DFT results

O3W (P2_12_12_1), positive charge carriers (holes); HSE06 + SOC; Seebeck coefficient at 300 K and a carrier concentration of 1e+18 cm⁻³: 706 μV K⁻¹; Seebeck coefficient at 300 K and a carrier concentration of 1e+19 cm⁻³: 508 μV K⁻¹; Seebeck coefficient at 300 K and a carrier concentration of 1e+20 cm⁻³: 311 μV K⁻¹; Seebeck coefficient at 300 K and a carrier concentration of 1e+21 cm⁻³: 127 μV K⁻¹